{"formula": "Ge3Sc5", "sg": "P63/mcm", "case": "absolute temperature 300 K", "xc": "DFT-r2SCAN", "frequency at which the normalised accumulated lattice thermal conductivity reaches 50% [cm^-1]": 83, "frequency at which the normalised accumulated lattice thermal conductivity reaches 90% [cm^-1]": 185}
{"formula": "Ag2GeTe3", "sg": "Cmc21", "case": "at 300 K", "xc": "r2SCAN+rVV10", "frequency at which the normalised accumulated lattice thermal conductivity reaches 50% [cm^-1]": 22, "frequency at which the normalised accumulated lattice thermal conductivity reaches 90% [cm^-1]": 81}
{"formula": "Cd2Na4O10Si3", "sg": "C2/c", "case": "absolute temperature 300 K", "xc": "DFT-r2SCAN", "frequency at which the normalised accumulated lattice thermal conductivity reaches 50% [cm^-1]": 49, "frequency at which the normalised accumulated lattice thermal conductivity reaches 90% [cm^-1]": 156}
{"formula": "BeIn2S4", "sg": "I-42m", "case": "absolute temperature 300 K", "xc": "DFT-r2SCAN", "frequency at which the normalised accumulated lattice thermal conductivity reaches 50% [cm^-1]": 34, "frequency at which the normalised accumulated lattice thermal conductivity reaches 90% [cm^-1]": 74}
{"formula": "CaHfO6W", "sg": "P-31c", "case": "absolute temperature 600 K", "xc": "DFT-r2SCAN", "frequency at which the normalised accumulated lattice thermal conductivity reaches 50% [cm^-1]": 57, "frequency at which the normalised accumulated lattice thermal conductivity reaches 90% [cm^-1]": 204}
{"formula": "Mn3PSe8", "sg": "R-3m", "case": "absolute temperature 300 K", "xc": "r2SCAN+rVV10", "frequency at which the normalised accumulated lattice thermal conductivity reaches 50% [cm^-1]": 51, "frequency at which the normalised accumulated lattice thermal conductivity reaches 90% [cm^-1]": 111}
{"formula": "half-Heusler NiSnTh", "case": "absolute temperature 300 K", "xc": "DFT-r2SCAN", "frequency at which the normalised accumulated lattice thermal conductivity reaches 50% [cm^-1]": 63, "frequency at which the normalised accumulated lattice thermal conductivity reaches 90% [cm^-1]": 106}
{"formula": "As3Ba6O", "sg": "Cmc21", "case": "absolute temperature 300 K", "xc": "r2SCAN+rVV10", "frequency at which the normalised accumulated lattice thermal conductivity reaches 50% [cm^-1]": 23, "frequency at which the normalised accumulated lattice thermal conductivity reaches 90% [cm^-1]": 57}
{"formula": "CrO6SmTe", "sg": "P-31c", "case": "absolute temperature 600 K", "xc": "r2SCAN+U", "frequency at which the normalised accumulated lattice thermal conductivity reaches 50% [cm^-1]": 73, "frequency at which the normalised accumulated lattice thermal conductivity reaches 90% [cm^-1]": 317}
{"formula": "GeMn2O6Zn", "sg": "R3", "case": "absolute temperature 600 K", "xc": "r2SCAN+U", "frequency at which the normalised accumulated lattice thermal conductivity reaches 50% [cm^-1]": 65, "frequency at which the normalised accumulated lattice thermal conductivity reaches 90% [cm^-1]": 205}
{"formula": "KErS2", "sg": "R-3m", "case": "at 600 K", "xc": "r2SCAN+rVV10", "frequency at which the normalised accumulated lattice thermal conductivity reaches 50% [cm^-1]": 63, "frequency at which the normalised accumulated lattice thermal conductivity reaches 90% [cm^-1]": 125}
{"formula": "CdAsP", "sg": "I212121", "case": "at 600 K", "xc": "DFT-r2SCAN", "frequency at which the normalised accumulated lattice thermal conductivity reaches 50% [cm^-1]": 31, "frequency at which the normalised accumulated lattice thermal conductivity reaches 90% [cm^-1]": 96}
{"formula": "Cu2GeMnS4", "sg": "I-42m", "case": "absolute temperature 600 K", "xc": "DFT-r2SCAN", "frequency at which the normalised accumulated lattice thermal conductivity reaches 50% [cm^-1]": 41, "frequency at which the normalised accumulated lattice thermal conductivity reaches 90% [cm^-1]": 73}
{"formula": "GaOPSr", "sg": "P63mc", "case": "absolute temperature 600 K", "xc": "DFT-r2SCAN", "frequency at which the normalised accumulated lattice thermal conductivity reaches 50% [cm^-1]": 70, "frequency at which the normalised accumulated lattice thermal conductivity reaches 90% [cm^-1]": 156}
{"formula": "O6RuSr2Tm", "sg": "P21/c", "case": "absolute temperature 300 K", "xc": "DFT-r2SCAN", "frequency at which the normalised accumulated lattice thermal conductivity reaches 50% [cm^-1]": 61, "frequency at which the normalised accumulated lattice thermal conductivity reaches 90% [cm^-1]": 172}
{"formula": "Al2InSb3", "sg": "Cc", "case": "absolute temperature 600 K", "xc": "r2SCAN+rVV10", "frequency at which the normalised accumulated lattice thermal conductivity reaches 50% [cm^-1]": 30, "frequency at which the normalised accumulated lattice thermal conductivity reaches 90% [cm^-1]": 81}
{"formula": "Ca3MnN3", "sg": "Cmcm", "case": "absolute temperature 300 K", "xc": "DFT-r2SCAN", "frequency at which the normalised accumulated lattice thermal conductivity reaches 50% [cm^-1]": 85, "frequency at which the normalised accumulated lattice thermal conductivity reaches 90% [cm^-1]": 208}
{"formula": "Nd2S3", "sg": "Pnma", "case": "absolute temperature 300 K", "xc": "DFT-r2SCAN", "frequency at which the normalised accumulated lattice thermal conductivity reaches 50% [cm^-1]": 49, "frequency at which the normalised accumulated lattice thermal conductivity reaches 90% [cm^-1]": 125}
{"formula": "Sr3Ca3TiS8", "sg": "R-3m", "case": "at 300 K", "xc": "r2SCAN+rVV10", "frequency at which the normalised accumulated lattice thermal conductivity reaches 50% [cm^-1]": 49, "frequency at which the normalised accumulated lattice thermal conductivity reaches 90% [cm^-1]": 126}
{"formula": "S5SnTb2", "sg": "Pbam", "case": "absolute temperature 300 K", "xc": "DFT-r2SCAN", "frequency at which the normalised accumulated lattice thermal conductivity reaches 50% [cm^-1]": 50, "frequency at which the normalised accumulated lattice thermal conductivity reaches 90% [cm^-1]": 144}
{"formula": "CrO6TeY", "sg": "P-31c", "case": "absolute temperature 600 K", "xc": "r2SCAN+U", "frequency at which the normalised accumulated lattice thermal conductivity reaches 50% [cm^-1]": 78, "frequency at which the normalised accumulated lattice thermal conductivity reaches 90% [cm^-1]": 218}
{"formula": "La3YO6", "sg": "Ia-3", "case": "at 300 K", "xc": "DFT-r2SCAN", "frequency at which the normalised accumulated lattice thermal conductivity reaches 50% [cm^-1]": 45, "frequency at which the normalised accumulated lattice thermal conductivity reaches 90% [cm^-1]": 105}
{"formula": "Ca2MnN3", "sg": "P-1", "case": "absolute temperature 300 K", "xc": "DFT-r2SCAN", "frequency at which the normalised accumulated lattice thermal conductivity reaches 50% [cm^-1]": 83, "frequency at which the normalised accumulated lattice thermal conductivity reaches 90% [cm^-1]": 239}
{"formula": "Al2As3Ga", "sg": "Cc", "case": "absolute temperature 600 K", "xc": "DFT-r2SCAN", "frequency at which the normalised accumulated lattice thermal conductivity reaches 50% [cm^-1]": 50, "frequency at which the normalised accumulated lattice thermal conductivity reaches 90% [cm^-1]": 119}
{"formula": "CuGeAsS", "sg": "R3m", "case": "at 600 K", "xc": "DFT-r2SCAN", "frequency at which the normalised accumulated lattice thermal conductivity reaches 50% [cm^-1]": 44, "frequency at which the normalised accumulated lattice thermal conductivity reaches 90% [cm^-1]": 101}
{"formula": "Cl9Nb3Rb2", "sg": "C2/m", "case": "absolute temperature 600 K", "xc": "r2SCAN+rVV10", "frequency at which the normalised accumulated lattice thermal conductivity reaches 50% [cm^-1]": 20, "frequency at which the normalised accumulated lattice thermal conductivity reaches 90% [cm^-1]": 72}
{"formula": "F6MgTi", "sg": "R-3", "case": "absolute temperature 600 K", "xc": "DFT-r2SCAN", "frequency at which the normalised accumulated lattice thermal conductivity reaches 50% [cm^-1]": 103, "frequency at which the normalised accumulated lattice thermal conductivity reaches 90% [cm^-1]": 393}
{"formula": "Cu2FeSiSe4", "sg": "I-42m", "case": "at 600 K", "xc": "DFT-r2SCAN", "frequency at which the normalised accumulated lattice thermal conductivity reaches 50% [cm^-1]": 31, "frequency at which the normalised accumulated lattice thermal conductivity reaches 90% [cm^-1]": 81}
{"formula": "Rb2Si2S5", "sg": "C2/c", "case": "at 300 K", "xc": "r2SCAN+rVV10", "frequency at which the normalised accumulated lattice thermal conductivity reaches 50% [cm^-1]": 24, "frequency at which the normalised accumulated lattice thermal conductivity reaches 90% [cm^-1]": 68}
{"formula": "chalcopyrite CuGaTe2", "case": "absolute temperature 600 K", "xc": "r2SCAN+rVV10", "frequency at which the normalised accumulated lattice thermal conductivity reaches 50% [cm^-1]": 33, "frequency at which the normalised accumulated lattice thermal conductivity reaches 90% [cm^-1]": 76}
{"formula": "Br7Nb3S", "sg": "P3m1", "case": "absolute temperature 300 K", "xc": "r2SCAN+rVV10", "frequency at which the normalised accumulated lattice thermal conductivity reaches 50% [cm^-1]": 35, "frequency at which the normalised accumulated lattice thermal conductivity reaches 90% [cm^-1]": 83}
{"formula": "Ruddlesden-Popper Ba3S7Zr2", "sg": "P42/mnm", "case": "absolute temperature 300 K", "xc": "r2SCAN+rVV10", "frequency at which the normalised accumulated lattice thermal conductivity reaches 50% [cm^-1]": 101, "frequency at which the normalised accumulated lattice thermal conductivity reaches 90% [cm^-1]": 211}